DFT results

tetragonal TaNi9Ga2 in P4/mmm, No. 123 / r²SCAN / log moment slope with log volume: 1.32 / hydrostatic bulk modulus: 216 GPa
orthorhombic Y4SbP2 in Cmcm, No. 63 / r²SCAN+rVV10 / log moment slope with log volume: 0.00 / hydrostatic bulk modulus: 77.9 GPa
hexagonal Y8Cu in P-62m, No. 189 / r²SCAN / log moment slope with log volume: 1.28 / hydrostatic bulk modulus: 43.7 GPa
VCoNiRh in Pmmm / r²SCAN / log moment slope with log volume: 2.71 / hydrostatic bulk modulus: 214 GPa